Calculations on Bi2S2Se(010) (space group Immm, #71) (11.1 Å film) with HSE06 yield a theoretical min. direct gap of 1.641 eV. With OFR2, we obtain for In2SnGeTe4 (space group P2/m, #10) a density of electronic states g(E) within roughly 0.4 eV on either side of the Fermi level of 0.411 states/eV per atom. With r2SCAN+rVV10, we obtain for a two-dimensional (2D) nanosheet of YHBrI (space group P63mc, #186) (2 layers) (remark: doubtful) an ionization potential (IP) of 6.18 eV. Calculations on NbMoN(110) (space group P4/nmm, #129) (8.7 Å film) with optB88-vdW yield a density of electronic states g(E) within roughly 0.2 eV on either side of the Fermi level of 0.492 states/eV per atom. With HSE06, we obtain for a neutral nickel vacancy in NiAg2Zn5 (space group I4/mmm, #139) (32-atom cell, from the pure elements) (remark: doubtful: it includes the strain energy of another functional's geometry) a defect formation energy of 0.91 eV. Calculations on NbMoSn2S8 (space group Pmm2) with r2SCAN+rVV10 yield a unit-cell edge length a of 3.427 Å, a lattice parameter b of 12.07 Å and a cell length c of 6.169 Å. Calculations on CaPt2GeSi (space group P4/nmm, #129) with PBEsol yield a wavenumber of the lowest-lying optical phonon at the Brillouin zone centre (negative if imaginary) of 53.24 cm-1. With optB88-vdW, we obtain for a neutral palladium vacancy (next to 12 Pd) in Pd7Cu (space group Fm-3m, #225) (32-atom cell) (remark: doubtful) a density of electronic states g(E) within roughly 0.4 eV on either side of the Fermi level of 1.347 states/eV per atom.